DFT results

crystal, symmetry, system, method, lattice thermal conductivity [W m-1 K-1], lattice contribution to thermal conductivity in the isotopically pure limit [W m-1 K-1], lattice thermal conductivity at a grain size of 100 nm [W m-1 K-1], lattice thermal diffusivity [mm²/s], CV/V [MJ/(m³ K)], anharmonic phonon linewidth as a percentage of phonon frequency (weighted by heat capacity)
BaSn(BO3)2, R-3, at 600 K, DFT (r2SCAN), 2.1, 2.1, 1.8, 0.78, 2.73, 5.0